Computed values

Task: estimate the DFT (PBEsol) result for ordered RbCaAs$_{0.5}$Sb$_{0.5}$ in P4mm (remark: doubtful).
Answer: hole mass (harmonic mean over directions) 1.347 m_e

Task: estimate the BLYP result for SnSi3O8 in Pmmm.
Answer: hole mass (harmonic mean over directions) 1.428 m_e

Task: estimate the mBJ result for Pb2TiSnO6 in I4/m (remark: doubtful).
Answer: hole mass (harmonic mean over directions) 0.913 m_e

Q: What does r2SCAN+rVV10 give for Au2BiSbS4 in Cc?
A: The hole mass (harmonic mean over directions) is 0.660 m_e.

Task: estimate the RPBE result for SiC in P3m1 (+3% uniaxial strain along [0001]).
Answer: hole mass (harmonic mean over directions) 0.606 m_e
Measurements on unstrained SiC (α, P63mc) find a hole mass of 1 m_e (weighted average).

Task: estimate the RPBE result for ordered Zr$_{0.75}$Hf$_{0.25}$O$_{2}$ in Pmm2 (+1% strain applied along the [001] axis).
Answer: hole mass (harmonic mean over directions) 1.281 m_e

Task: estimate the DFT-LDA result for ordered Cd$_{0.75}$Zn$_{0.25}$Se in Pm (+1.6% strain applied along the [100] axis).
Answer: hole mass (harmonic mean over directions) 0.146 m_e, energy relative to the unstrained cell 1.540 meV/atom and uniaxial stress, positive in tension 1.207 GPa

Task: estimate the vdW-DF-cx result for NaAgH2O2 in Pma2 (-1.2% biaxial strain in the (010) plane) (remark: doubtful).
Answer: hole mass (harmonic mean over directions) 2.628 m_e

Task: estimate the rev-vdW-DF2 result for GeSn2ZnO4 in Imm2 (at 3 GPa).
Answer: hole mass (harmonic mean over directions) 0.990 m_e

Task: estimate the DFT-LDA result for ZnSiN$_{2}$ in R3m.
Answer: hole mass (harmonic mean over directions) 0.666 m_e

Task: estimate the DFT (PBE) result for ordered Zr$_{0.5}$Ti$_{0.5}$O$_{2}$ in C2/m (+2.4% strain applied along the [010] axis) (remark: doubtful).
Answer: hole mass (harmonic mean over directions) 2.768 m_e

Task: estimate the DFT (PBE) result for PbZrO3 in Pnma (remark: doubtful).
Answer: hole mass (harmonic mean over directions) 0.795 m_e